Computed values

Formula	Space group	Case	Theory	Result
ordered Sn0.8Ge0.2S0.8Se1.2	P3m1	-	r²SCAN+D3(BJ)	length of lattice vector a 3.715 Å; unit cell dimension c 30.45 Å
zirconia	Pca21	substitutional Fe on the Zr site, sublattice concentration 1/8	r2SCAN meta-GGA	length of lattice vector a 5.280 Å; b lattice parameter 5.006 Å; unit cell dimension c 5.097 Å; avg. dopant–NN distance (7 neighbors) 2.126 Å; volumetric strain based on volume per atom -1.561 %
cesium manganese chloride	R3m	substitutional In on the Mn site (site 2 of 3), sublattice concentration 1/6	DFT (PBEsol)	length of lattice vector a 7.246 Å; unit cell dimension c 27.22 Å; avg. dopant–NN distance (6 neighbors) 2.715 Å; volumetric strain based on volume per atom 3.675 %
Ga5AlP6	P-4m2	Si substituting for Ga (site 3 of 3), 1 in 20	r2SCAN meta-GGA	length of lattice vector a 3.871 Å; unit cell dimension c 16.18 Å; avg. dopant–NN distance (4 neighbors) 2.279 Å; volumetric strain based on volume per atom -0.486 %
BiSc3S6	P21/m	-	r2SCAN meta-GGA	length of lattice vector a 10.76 Å; b lattice parameter 3.817 Å; unit cell dimension c 10.89 Å; ρ 4.229 g/cm^3; mean NN distance 2.607 Å; conventional unit-cell parameter β 109.6 degrees
AlCu4Y2Ge3	P-4m2	substitutional In on the Al site, sublattice concentration 1/4	r2SCAN meta-GGA	length of lattice vector a 4.014 Å; unit cell dimension c 10.44 Å; avg. dopant–NN distance (4 neighbors) 2.570 Å; volumetric strain based on volume per atom 1.249 %
AlWMo2	P4/mmm	-	r2SCAN meta-GGA	length of lattice vector a 3.270 Å; unit cell dimension c 5.791 Å; ρ 10.80 g/cm^3; mean NN distance 2.721 Å; average distance between Mo and its 14 nearest neighbours 2.907 Å
corundum-type indium oxide	-	substitutional Pd on the In site, sublattice concentration 1/12	r2SCAN meta-GGA	length of lattice vector a 5.495 Å; unit cell dimension c 14.53 Å; avg. dopant–NN distance (6 neighbors) 2.131 Å; volumetric strain based on volume per atom -0.716 %
Au2Cs3I	P4/mmm	-	r2SCAN meta-GGA	length of lattice vector a 4.413 Å; unit cell dimension c 13.13 Å
Mn3Nb2Ge	P63/mmc	-	r2SCAN meta-GGA	length of lattice vector a 4.918 Å; unit cell dimension c 8.018 Å; ρ 8.371 g/cm^3; mean NN distance 2.563 Å; average distance between Ge and its 6 nearest neighbours 2.480 Å
InSiS3	-	2D sheet	r2SCAN meta-GGA	length of lattice vector a 3.536 Å; b lattice parameter 11.86 Å; thickness excluding van der Waals radii 8.690 Å
Ni5Pd2Co	Immm	-	r2SCAN meta-GGA	length of lattice vector a 2.570 Å; b lattice parameter 4.943 Å; unit cell dimension c 14.99 Å; ρ 9.856 g/cm^3; mean NN distance 2.468 Å; minimum interatomic distance 2.435 Å
NbHf2C3	P-3m1	-	r2SCAN meta-GGA	length of lattice vector a 3.237 Å; unit cell dimension c 7.933 Å
Ru2Mo	C2/m	-	r2SCAN meta-GGA	length of lattice vector a 9.967 Å; b lattice parameter 2.728 Å; unit cell dimension c 6.459 Å; ρ 11.62 g/cm^3; mean NN distance 2.627 Å; conventional unit-cell parameter β 104.0 degrees
ZnNi4Ca2P3	P-4m2	-	r2SCAN meta-GGA	length of lattice vector a 3.948 Å; unit cell dimension c 9.296 Å
MgCa4S5	Immm	-	r2SCAN meta-GGA	length of lattice vector a 3.953 Å; b lattice parameter 5.643 Å; unit cell dimension c 19.81 Å
Co2Si	Pnma	Au substituting for Co (site 2 of 2), 1 in 16	r2SCAN meta-GGA	length of lattice vector a 4.914 Å; b lattice parameter 3.732 Å; unit cell dimension c 7.071 Å; avg. dopant–NN distance (13 neighbors) 2.612 Å; volumetric strain based on volume per atom 3.539 %
ordered CdS0.875Se0.125	Pmm2	substitutional Cu on the Cd site (site 2 of 6), sublattice concentration 1/16	r2SCAN meta-GGA	length of lattice vector a 4.145 Å; b lattice parameter 8.294 Å; unit cell dimension c 11.74 Å; avg. dopant–NN distance (4 neighbors) 2.320 Å; volumetric strain based on volume per atom -2.232 %
ordered AgGaS0.5Te1.5	C2	substitutional Sb on the Te site (site 1 of 2), sublattice concentration 1/12	r2SCAN meta-GGA	length of lattice vector a 12.94 Å; b lattice parameter 6.305 Å; unit cell dimension c 6.133 Å; avg. dopant–NN distance (4 neighbors) 2.690 Å; volumetric strain based on volume per atom -0.117 %
IrNi3Ge2	Pmc21	-	r2SCAN meta-GGA	length of lattice vector a 3.781 Å; b lattice parameter 7.208 Å; unit cell dimension c 5.455 Å
InZr6Hf	P4/mmm	-	r2SCAN meta-GGA	length of lattice vector a 4.476 Å; unit cell dimension c 9.127 Å
calcium selenite	P21/c	substitutional H on the O site (site 2 of 3), sublattice concentration 1/24	HSE06 hybrid DFT	length of lattice vector a 6.431 Å; b lattice parameter 6.825 Å; unit cell dimension c 8.179 Å; average distance from the dopant atom to the nearest neighboring atom 2.097 Å; volumetric strain based on volume per atom 0.036 %
InSr3O	Pm-3m	-	r2SCAN meta-GGA	length of lattice vector a 5.200 Å
Li8TeSe3O16	P2	-	HSE06 hybrid DFT	length of lattice vector a 5.890 Å; b lattice parameter 5.907 Å; unit cell dimension c 7.974 Å